First-principles data

- pair of neutral Sc and Rh atoms in vacuum, lowest electronic state found, classical scattering by the repulsive part of the potential, by centre-of-mass energy: scalar-relativistic PBE0 (remark: not checked against measurements) momentum-transfer cross section (at 100 eV) 3.65 Å², momentum-transfer cross section (at 300 eV) 2.37 Å², momentum-transfer cross section (at 1000 eV) 1.34 Å², momentum-transfer cross section (at 3000 eV) 0.679 Å²
- clean Cu(111) compared with amorphous SiO2 with an OH density of 4.1 nm⁻², initial uptake of WCl5 with no inhibitor, precursor at 10 Pa: transition-state theory on rev-vdW-DF2//r²SCAN+rVV10 (no better than guessing on published processes) (remark: this method missed its lab check on sticking probabilities; first steps on ideal surfaces, not a film's selectivity; one patch of a glass that a learned potential made; the slab has a lower form; this approach missed its lab check on selectivity; uptake on Cu(111) may be too high) log10 of the uptake rate on Cu(111) over that on SiO2 (250 °C) 1.3
- β-Si3N4, Mg_Si-P_Si associate, charge -1, C1 symmetry, local vibrational mode: the 4th highest of 4 found about its light atoms, mostly of atoms other than the defect's P, in a phonon gap: DFT (r2SCAN) (remark: further local modes may be missing) share of the mode's kinetic energy (on an N 1.68 Å from the defect's P) 0.36, share of the mode's kinetic energy (on an N 1.57 Å from the defect's P) 0.25, share of the mode's kinetic energy (on a nearby Si, the higher in share of 2 such) 0.10, share of the mode's kinetic energy (on a nearby Si, the lower in share of 2 such) 0.09, share of the mode's kinetic energy (on the defect's P) 0.04
- gaseous Si(OH)(OEt), name: ethoxo(hydroxo)silicon: ωB97M-V//ωB97X-D3(BJ) Si 3s share of the orbital emptied by vertical ionization 43 %, Si 3p share of the orbital emptied by vertical ionization 28 %, O 2p share of the orbital emptied by vertical ionization 20 %, root-mean-square radius of the orbital emptied by vertical ionization 1.6 Å
- amorphous SiO2 surface with an OH density of 4.1 nm⁻², reaction Mo(CO)6 → Mo(CO)5* + CO at a full inhibitor layer of butyltrihydroxysilane (bound by Si(nBu)(OH)3 + H* → SiC4H11O2* + H2O; 2.8 per nm²), less one molecule per cell,, 1.45 nm² cell: HSE06-D3(BJ)//r²SCAN+rVV10 (remark: not checked against measurements; one patch of a glass that a learned potential made; the separated products may be too high; the slab has a lower form) reaction energy (from the separated reactants to the separated products) 0.46 eV
- monoclinic (P21/c) Hf0.5Zr0.5O2 with Y on 3.12% of the cation sites, Sc on 3.12% of the cation sites and compensating vacancies on 1.56% of the O sites, stress-free, one quasi-random Hf15Zr15YScO63 cell: hybrid DFT (HSE06) (remark: not checked against measurements) computed band gap (counting any defect levels) 5.20 eV
- thermal ALD of Al3Sc on Al/Sc-terminated Al3Sc(111) from ScBr3, then AlI3, then H2, doses: 10 Pa for 2 s then 100 Pa for 10 s then 100 Pa for 10 s, with 5 s purges: a mean-field microkinetic model on optB88-vdW//rev-vdW-DF2 (worse than guessing on published processes) (remark: this model missed its lab check; no growth of Al3Sc, with solid ScI3 favoured; that may be false, as this functional puts deposition too far uphill; not yet steady) net Al growth per cycle (200 °C) -0.040 atoms/nm², net Sc growth per cycle (200 °C) -0.013 atoms/nm²
- O-adsorbed Cu(110) (θ = 16.7 O/nm², initially adsorbate-free surface), reaction 1/2 O2(g) → O(surface), 0.72 nm² cell: RPBE//r²SCAN+rVV10 (remark: r2SCAN+rVV10 missed its lab check; a rebuilt layer, which a real surface needn't reach; r2SCAN+rVV10's magnetism here may be an artefact) mean reaction energy (from zero up to this coverage) -1.00 eV, mean reaction energy (from 11.2 per nm² up to this coverage) -0.61 eV
- elementary step BO* → B* + O* on the Ni-terminated (100) surface of δ-phase Ni2Si in the b < a < c axis setting: harmonic transition-state theory on rev-vdW-DF2 (remark: this method missed its lab check on barriers) log10 of the forward rate constant in s⁻¹ (200 °C) -9.3, log10 of the forward rate constant in s⁻¹ (300 °C) -5.5, log10 of the forward rate constant in s⁻¹ (400 °C) -2.9, log10 of the backward rate constant in s⁻¹ (300 °C, per site at unit coverages) 7.4
- amorphous AlOF (a-AlOF), reaction Al(CO)2* + 3 F* → Al vacancy + AlF3(CO)2(g) at a top Al atom (originally bonded to 4 F and 2 O), in a rebuilt form of the surface, 1.39 nm² cell: rev-vdW-DF2//r²SCAN+rVV10 (remark: not checked against measurements; a state may be metastable; one site of one small amorphous model) desorption energy of the etch product 2.62 eV
- gas-phase dissociation Te(NH2)(NEtMe) → Te(NEtMe) + NH2: B2GP-PLYP-D3(BJ)//ωB97X-D3(BJ) (remark: not checked against measurements) bond dissociation energy at 0 K 2.14 eV
- low-density a-InGaZnO4 (ρ = 4.75 g/cm³), O atom (bonded to 2 In, 1 Ga and 1 Zn; 3.03 Å from the defect) at an O vacancy (charge 0; the missing O was bonded to 2 Ga and 1 Zn; nearest metals Ga at 2.1 Å, Ga at 2.4 Å, Zn at 2.6 Å, In at 3.6 Å and In at 3.6 Å): HSE06 on r²SCAN geometries (remark: such values missed their lab check; a learned potential made the glass) quadrupole coupling C_Q of ¹⁷O 3.40 MHz
- an antiparallel bilayer of CdBr2 on InSe in AbbA AcB stacking, sites lettered from the bottom, anions in capitals, strained to a common lattice: HSE06-D3(BJ) on r²SCAN+rVV10 geometries (remark: not checked against measurements) electrostatic potential step (vacuum above minus below) 22.9 mV
- hydroxylated monoclinic HfO2(-111), with 2.3 terminal OH and 2.3 bridging OH per nm², surface O atom (bonded to 3 Hf, and to Hf of the adsorbate; 1.1 Å below the adsorbate-free surface's top heavy atom) beside the adsorbed product of the step O-HfI3* + H2O → O-HfI2(OH)* + HI (earlier: HfI4 binds at O-H and loses I as HI), coverage 0.76 per nm²: PBEsol ΔSCF on r²SCAN+rVV10 geometries (remark: its lab check passed, but had no case like this; the product may have lower forms) core-level O 1s binding energy (from the vacuum level of the adsorbate-free surface, calibrated to one measured line) 535.64 eV, core-level O 1s binding-energy shift (relative to the substrate's own line) 0.29 eV
- reaction CoCp(CO)2* → Co(CO)2* + (Cp)* on Co/Si-terminated CoSi2(110): r²SCAN+rVV10//rev-vdW-DF2 (remark: the same calculation in rev-vdW-DF2 missed its lab check; it probably has a faster way to split) activation barrier from the adsorbed reactant 0.30 eV, energy of the transition state relative to the gas-phase reactant -1.81 eV
- copper at the coincidence-lattice interface of iridium (111) with the nitrogen-terminated (111) face of TiN, one solute atom per 1.02 nm², matched at 16:13 surface cells, rotated by 13.9°, TiN strained by 0.8% and 0.8%: RPBE (remark: not checked against measurements; an idealized interface, with no sites tried inside the TiN) segregation energy from a substitutional site in bulk Ir (negative if bound) (most stable site) -0.75 eV